- Al substituting for Ni at the coincidence interface of Pnma NiSi(010) with two sheets of graphene, most stable site, one solute atom per 1.13 nm², matched at 4:21 surface cells, rotated by 12.6°, graphene strained by 2.4% and 1%: r2SCAN+rVV10 (remark: an idealized interface, with no sites tried inside the graphene) distance from the Al solute to the nearest Ni atom 2.37 angstrom, distance from the Al solute to the nearest Si atom 2.42 angstrom, distance from the Al solute to the nearest C atom 2.67 angstrom, Bader charge on the Al solute atom 1.74 e, atomic volume of the Al solute (Voronoi) 16.9 Å3